Calculated properties

[r²SCAN] LaZr4S8 (R-3m), neutral S vacancy, S-rich: defect formation energy = 3.85 eV
[r²SCAN+D4] Er₂PCl₂ (P3̄m1, trigonal): bulk modulus = 33 GPa
[PBEsol] Ta4GaC3 (P63/mmc): bulk modulus = 256 GPa
[r²SCAN] YSc5N6 (C2/m): shear modulus = 156 GPa, Young's modulus = 373 GPa
[r²SCAN] Ti₃Co₂ (P4/mmm, tetragonal) (remark: the magnetic order is undecided): largest atomic moment = 1.40 μB, magnetisation = 0.27 T, size of the spin polarisation at Fermi level = 48 %, lead of parallel spins over the best other order = 0.0 meV per magnetic atom
[r²SCAN] Nb₂W₃Mo₂ (R3̄m, rhombohedral), (0001)-oriented surface: surface energy = 3.35 J/m2
[r²SCAN] GdCoSi (P4/nmm, tetragonal): density = 7.71 g/cm³, energy above competing phases = -36 meV/atom, cohesive energy = 5.13 eV/atom, states at Fermi level = 0.53 per eV per atom
[HSE06] NdBi2TiNbO9 (P21) (remark: 4f levels left out): computed least direct gap = 3.92 eV, computed band gap with spin-orbit coupling = 3.90 eV
[HSE06] LuScO2I2 (Pmm2): computed least direct gap = 3.86 eV
[r²SCAN] BaPd₂Ga (Pmmn, orthorhombic): volume = 23.6 Å³/atom
[r²SCAN] half-Heusler TiPdSn (F-43m): density = 7.70 g/cm³, energy above competing phases = -105 meV/atom, cohesive energy = 4.63 eV/atom
[r²SCAN+rVV10] Sr₄Se₃ (R3̄m, rhombohedral): net moment = 0.00 μB/atom
[r²SCAN] iron trialuminide (FeAl₃) (P4₂/mnm, tetragonal): volume = 15.2 Å³/atom
[r²SCAN+rVV10] Ni₂V₄O₉ (P3̄c1, trigonal), (101̄3)-oriented surface: surface energy = 1.49 J/m2
[HSE06] NaBa3SbO6 (R-3c): net moment = 0.00 μB/atom
[r²SCAN] Ti₃Pd₄Zn₄ (Immm, orthorhombic): largest atomic moment = 0.43 μB, magnetisation = 0.00 T, size of the spin polarisation at Fermi level = 0.00 %, lead of parallel spins over the best other order = -7 meV per magnetic atom